Relaxed structures from a DFT study of Al(CH3)2 adsorbed on Al/Cu-terminated θ-CuAl2(101)

They can include metastable forms and reference structures, such as a clean host or a free molecule. Learned potentials proposed many of the starting structures, and made any amorphous part.

A slab (Al49C2Cu24H6), relaxed in rev-vdW-DF2 with the first 30 atoms held:
81
Lattice="12.0884 0 0 -3.0221 11.6434 0 0 0 22.5" pbc="T T F"
Al 3.979 2.763 6
Al 10.023 2.763 6
Al 0.957 6.644 6
Al 7.001 6.644 6
Al -2.065 10.525 6
Al 3.979 10.525 6
Cu 0 1.254 6.348
Cu 6.044 1.254 6.348
Cu 3.022 5.135 6.348
Cu 9.066 5.135 6.348
Cu 0 9.016 6.348
Cu 6.044 9.016 6.348
Al 0.957 3.626 6.696
Al 7.001 3.626 6.696
Al 3.979 7.507 6.696
Al 10.023 7.507 6.696
Al 0.957 11.388 6.696
Al 7.001 11.388 6.696
Al 2.065 1.235 7.896
Al 8.11 1.235 7.896
Al -0.957 5.116 7.896
Al 5.088 5.116 7.896
Al 2.065 8.997 7.896
Al 8.11 8.997 7.896
Cu 3.022 3.607 8.244
Cu 9.066 3.607 8.244
Cu 0 7.488 8.244
Cu 6.044 7.488 8.244
Cu 3.022 11.369 8.244
Cu 9.066 11.369 8.244
Al 5.066 2.075 8.579
Al 11.112 2.081 8.59
Al 2.059 5.97 8.602
Al 8.092 5.967 8.58
Al -0.971 9.845 8.592
Al 5.073 9.843 8.591
Al 7.004 3.565 9.738
Al 0.963 3.562 9.755
Al 10.037 7.445 9.755
Al 4.008 7.455 9.775
Al 0.972 11.319 9.763
Al 7.011 11.329 9.764
Cu 2.998 2.033 10.142
Cu -0.011 5.92 10.148
Cu 6.026 5.926 10.136
Cu 9.052 9.801 10.148
Cu 9.051 2.047 10.153
Cu 3.012 9.797 10.152
Al 0.963 0.483 10.508
Al 7.023 0.48 10.503
Al 3.988 4.362 10.479
Al 10.044 4.366 10.502
Al 0.977 8.244 10.505
Al 7.002 8.253 10.516
Al 5.042 1.98 11.592
Al 8.083 5.879 11.591
Al -0.995 9.748 11.646
Al 5.05 9.764 11.642
Al 11.089 1.988 11.656
Al 2.008 5.855 11.667
Cu 3.048 0.418 12.033
Cu 9.09 0.427 12.045
Cu 0.018 4.296 12.035
Cu 6.084 4.304 12.008
Cu 3.056 8.173 12.041
Cu 9.091 8.182 12.031
Al 1.658 2.505 12.344
Al 7.7 2.506 12.337
Al 4.642 6.319 12.345
Al -1.361 6.387 12.348
Al 7.708 10.274 12.349
Al 1.657 10.257 12.35
Al 5.938 4.707 14.409
H 4.029 2.963 14.774
H 7.724 6.593 14.764
C 4.725 3.525 15.415
C 7.277 5.79 15.37
H 8.102 5.149 15.726
H 5.304 2.793 16.004
H 4.126 4.114 16.129
H 6.819 6.252 16.26

A slab (Al49C2Cu24H6), relaxed in rev-vdW-DF2 with the first 30 atoms held:
81
Lattice="12.0884 0 0 -3.0221 11.6434 0 0 0 22.5" pbc="T T F"
Al 3.979 2.763 6
Al 10.023 2.763 6
Al 0.957 6.644 6
Al 7.001 6.644 6
Al -2.065 10.525 6
Al 3.979 10.525 6
Cu 0 1.254 6.348
Cu 6.044 1.254 6.348
Cu 3.022 5.135 6.348
Cu 9.066 5.135 6.348
Cu 0 9.016 6.348
Cu 6.044 9.016 6.348
Al 0.957 3.626 6.696
Al 7.001 3.626 6.696
Al 3.979 7.507 6.696
Al 10.023 7.507 6.696
Al 0.957 11.388 6.696
Al 7.001 11.388 6.696
Al 2.065 1.235 7.896
Al 8.11 1.235 7.896
Al -0.957 5.116 7.896
Al 5.088 5.116 7.896
Al 2.065 8.997 7.896
Al 8.11 8.997 7.896
Cu 3.022 3.607 8.244
Cu 9.066 3.607 8.244
Cu 0 7.488 8.244
Cu 6.044 7.488 8.244
Cu 3.022 11.369 8.244
Cu 9.066 11.369 8.244
Al 5.067 2.08 8.59
Al 11.11 2.075 8.579
Al 2.048 5.966 8.58
Al 8.103 5.97 8.602
Al -0.971 9.843 8.591
Al 5.073 9.845 8.591
Al 0.961 3.565 9.737
Al 7.007 3.562 9.755
Al 3.993 7.445 9.755
Al 10.053 7.454 9.775
Al 0.967 11.328 9.764
Al 7.016 11.319 9.762
Cu 9.042 2.033 10.142
Cu -0.018 5.926 10.136
Cu 6.033 5.92 10.148
Cu 3.008 9.8 10.148
Cu 3.007 2.046 10.153
Cu 9.056 9.797 10.152
Al 0.98 0.479 10.503
Al 7.007 0.483 10.507
Al 4 4.366 10.502
Al 10.031 4.363 10.478
Al 7.022 8.243 10.505
Al 0.958 8.253 10.515
Al 11.086 1.979 11.591
Al 2.039 5.88 11.591
Al 5.049 9.747 11.645
Al -0.994 9.763 11.642
Al 5.044 1.988 11.655
Al 8.053 5.855 11.668
Cu 3.046 0.426 12.045
Cu 9.091 0.418 12.032
Cu 0.039 4.302 12.006
Cu 6.062 4.296 12.035
Cu 3.046 8.182 12.032
Cu 9.101 8.172 12.042
Al 1.655 2.504 12.337
Al 7.699 2.503 12.342
Al -1.4 6.319 12.346
Al 4.683 6.387 12.348
Al 1.664 10.273 12.35
Al 7.701 10.257 12.35
Al -0.149 4.654 14.409
H 9.965 2.97 14.709
H 1.742 6.423 14.811
C 10.668 3.498 15.371
C 1.209 5.671 15.412
H 1.965 4.983 15.827
H 11.208 2.737 15.96
H 10.074 4.095 16.084
H 0.741 6.19 16.265

A slab (Al49C2Cu24H6), relaxed in rev-vdW-DF2 with the first 30 atoms held:
81
Lattice="12.0884 0 0 -3.0221 11.6434 0 0 0 22.5" pbc="T T F"
Al 3.979 2.763 6
Al 10.023 2.763 6
Al 0.957 6.644 6
Al 7.001 6.644 6
Al -2.065 10.525 6
Al 3.979 10.525 6
Cu 0 1.254 6.348
Cu 6.044 1.254 6.348
Cu 3.022 5.135 6.348
Cu 9.066 5.135 6.348
Cu 0 9.016 6.348
Cu 6.044 9.016 6.348
Al 0.957 3.626 6.696
Al 7.001 3.626 6.696
Al 3.979 7.507 6.696
Al 10.023 7.507 6.696
Al 0.957 11.388 6.696
Al 7.001 11.388 6.696
Al 2.065 1.235 7.896
Al 8.11 1.235 7.896
Al -0.957 5.116 7.896
Al 5.088 5.116 7.896
Al 2.065 8.997 7.896
Al 8.11 8.997 7.896
Cu 3.022 3.607 8.244
Cu 9.066 3.607 8.244
Cu 0 7.488 8.244
Cu 6.044 7.488 8.244
Cu 3.022 11.369 8.244
Cu 9.066 11.369 8.244
Al 5.067 2.081 8.59
Al 11.11 2.075 8.579
Al 2.048 5.967 8.58
Al 8.103 5.97 8.602
Al -0.971 9.843 8.591
Al 5.073 9.845 8.592
Al 0.96 3.565 9.738
Al 7.008 3.561 9.755
Al 3.993 7.445 9.755
Al 10.053 7.455 9.775
Al 0.967 11.329 9.764
Al 7.016 11.319 9.763
Cu 9.043 2.033 10.141
Cu -0.018 5.926 10.136
Cu 6.034 5.92 10.148
Cu 3.009 9.801 10.148
Cu 3.007 2.047 10.153
Cu 9.056 9.797 10.152
Al 0.979 0.48 10.503
Al 7.008 0.483 10.508
Al 4 4.366 10.502
Al 10.032 4.362 10.479
Al 7.022 8.243 10.505
Al 0.958 8.253 10.516
Al 11.086 1.98 11.592
Al 2.039 5.879 11.591
Al 5.049 9.748 11.646
Al -0.994 9.764 11.642
Al 5.045 1.988 11.656
Al 8.053 5.855 11.667
Cu 3.046 0.427 12.045
Cu 9.092 0.418 12.033
Cu 0.041 4.304 12.008
Cu 6.063 4.296 12.035
Cu 3.047 8.183 12.031
Cu 9.101 8.173 12.041
Al 1.655 2.505 12.336
Al 7.703 2.505 12.344
Al -1.402 6.319 12.346
Al 4.684 6.387 12.347
Al 1.664 10.274 12.349
Al 7.701 10.257 12.351
Al -0.083 4.716 14.408
H 10.094 2.978 14.791
H 1.675 6.63 14.754
C 10.804 3.532 15.425
C 1.262 5.804 15.354
H 2.111 5.172 15.669
H -0.7 2.792 15.998
H 10.219 4.117 16.155
H 0.823 6.236 16.268

A slab (Al49C2Cu24H6), relaxed in rev-vdW-DF2 with the first 30 atoms held:
81
Lattice="12.0884 0 0 -3.0221 11.6434 0 0 0 22.5" pbc="T T F"
Al 3.979 2.763 6
Al 10.023 2.763 6
Al 0.957 6.644 6
Al 7.001 6.644 6
Al -2.065 10.525 6
Al 3.979 10.525 6
Cu 0 1.254 6.348
Cu 6.044 1.254 6.348
Cu 3.022 5.135 6.348
Cu 9.066 5.135 6.348
Cu 0 9.016 6.348
Cu 6.044 9.016 6.348
Al 0.957 3.626 6.696
Al 7.001 3.626 6.696
Al 3.979 7.507 6.696
Al 10.023 7.507 6.696
Al 0.957 11.388 6.696
Al 7.001 11.388 6.696
Al 2.065 1.235 7.896
Al 8.11 1.235 7.896
Al -0.957 5.116 7.896
Al 5.088 5.116 7.896
Al 2.065 8.997 7.896
Al 8.11 8.997 7.896
Cu 3.022 3.607 8.244
Cu 9.066 3.607 8.244
Cu 0 7.488 8.244
Cu 6.044 7.488 8.244
Cu 3.022 11.369 8.244
Cu 9.066 11.369 8.244
Al 5.066 2.075 8.579
Al 11.111 2.081 8.59
Al 2.059 5.97 8.602
Al 8.092 5.967 8.58
Al -0.971 9.845 8.592
Al 5.073 9.843 8.591
Al 7.004 3.565 9.738
Al 0.963 3.562 9.755
Al 10.037 7.445 9.755
Al 4.008 7.455 9.775
Al 0.971 11.319 9.763
Al 7.011 11.329 9.764
Cu 2.998 2.033 10.142
Cu -0.011 5.92 10.148
Cu 6.026 5.926 10.136
Cu 9.052 9.801 10.148
Cu 9.051 2.047 10.154
Cu 3.012 9.798 10.152
Al 0.963 0.483 10.508
Al 7.023 0.48 10.503
Al 3.987 4.362 10.479
Al 10.044 4.367 10.502
Al 0.977 8.244 10.505
Al 7.002 8.253 10.516
Al 5.041 1.98 11.592
Al 8.083 5.879 11.592
Al -0.995 9.748 11.646
Al 5.05 9.764 11.642
Al 11.089 1.988 11.656
Al 2.008 5.855 11.667
Cu 3.047 0.418 12.033
Cu 9.09 0.427 12.045
Cu 0.018 4.296 12.035
Cu 6.084 4.303 12.008
Cu 3.056 8.173 12.041
Cu 9.09 8.182 12.032
Al 1.658 2.505 12.343
Al 7.699 2.505 12.337
Al 4.642 6.32 12.344
Al -1.361 6.387 12.348
Al 7.708 10.274 12.349
Al 1.656 10.257 12.35
Al 5.928 4.699 14.409
H 4.017 2.952 14.759
H 7.723 6.573 14.777
C 4.699 3.526 15.406
C 7.272 5.768 15.377
H 8.093 5.12 15.729
H 5.266 2.806 16.02
H 4.081 4.123 16.099
H 6.816 6.226 16.271

A slab (Al49C2Cu24H6), relaxed in rev-vdW-DF2 with the first 30 atoms held:
81
Lattice="12.0884 0 0 -3.0221 11.6434 0 0 0 22.5" pbc="T T F"
Al 3.979 2.763 6
Al 10.023 2.763 6
Al 0.957 6.644 6
Al 7.001 6.644 6
Al -2.065 10.525 6
Al 3.979 10.525 6
Cu 0 1.254 6.348
Cu 6.044 1.254 6.348
Cu 3.022 5.135 6.348
Cu 9.066 5.135 6.348
Cu 0 9.016 6.348
Cu 6.044 9.016 6.348
Al 0.957 3.626 6.696
Al 7.001 3.626 6.696
Al 3.979 7.507 6.696
Al 10.023 7.507 6.696
Al 0.957 11.388 6.696
Al 7.001 11.388 6.696
Al 2.065 1.235 7.896
Al 8.11 1.235 7.896
Al -0.957 5.116 7.896
Al 5.088 5.116 7.896
Al 2.065 8.997 7.896
Al 8.11 8.997 7.896
Cu 3.022 3.607 8.244
Cu 9.066 3.607 8.244
Cu 0 7.488 8.244
Cu 6.044 7.488 8.244
Cu 3.022 11.369 8.244
Cu 9.066 11.369 8.244
Al 5.066 2.075 8.579
Al 11.112 2.081 8.59
Al 2.059 5.97 8.602
Al 8.092 5.967 8.58
Al -0.971 9.845 8.592
Al 5.073 9.843 8.591
Al 7.005 3.565 9.737
Al 0.963 3.561 9.755
Al 10.037 7.445 9.755
Al 4.009 7.454 9.776
Al 0.972 11.319 9.763
Al 7.011 11.329 9.764
Cu 2.999 2.033 10.141
Cu -0.011 5.92 10.148
Cu 6.026 5.926 10.136
Cu 9.053 9.801 10.148
Cu 9.052 2.046 10.153
Cu 3.012 9.797 10.152
Al 0.964 0.483 10.508
Al 7.024 0.479 10.503
Al 3.988 4.362 10.478
Al 10.044 4.366 10.502
Al 0.978 8.243 10.505
Al 7.003 8.253 10.516
Al 5.042 1.98 11.591
Al 8.083 5.879 11.591
Al -0.995 9.748 11.646
Al 5.05 9.763 11.642
Al 11.089 1.988 11.656
Al 2.009 5.855 11.667
Cu 3.048 0.418 12.033
Cu 9.091 0.427 12.045
Cu 0.019 4.295 12.035
Cu 6.085 4.303 12.007
Cu 3.057 8.172 12.042
Cu 9.091 8.182 12.031
Al 1.658 2.505 12.344
Al 7.7 2.505 12.336
Al 4.641 6.316 12.349
Al -1.36 6.387 12.348
Al 7.708 10.274 12.349
Al 1.657 10.256 12.351
Al 5.955 4.691 14.409
H 4.042 2.951 14.781
H 7.723 6.594 14.767
C 4.755 3.497 15.417
C 7.293 5.777 15.366
H 8.129 5.141 15.703
H 5.344 2.751 15.978
H 4.175 4.074 16.157
H 6.841 6.222 16.269
